Calculated properties

r2SCAN+rVV10 run on (BBrCl2)(BCl3) (Pm) finished: hole mass (at 2° from [101]) = 1.4 m_e, hole mass (at 2° from [10−1]) = 5.8 m_e
r²SCAN run on LaIrGe (I41md, #109) finished: formation energy = -0.94 eV per atom
r²SCAN run on SrIr2SnSb (P4/nmm, #129) finished: interband ε2 (3 eV) = 7.5, interband ε2 (5 eV) = 6.4
r²SCAN run on CaBe2Ge2-type LaIr2Si2 finished: interband ε2 (0.5 eV) = 36, interband ε2 (0.75 eV) = 27, interband ε2 (1 eV) = 36, interband ε2 (1.25 eV) = 26, interband ε2 (1.5 eV) = 26, interband ε2 (2 eV) = 14